Computed values

compound & space group & case & functional & remark & mean electron effective mass [m_e] \\
\hline
C₄H₅ClN₂O₄ & P2₁/c & - & rVV10 & doubtful & 6.42 \\
CdKCO₃F & P-6m2 & external pressure of 6 GPa & DFT (PBEsol) & - & 0.41 \\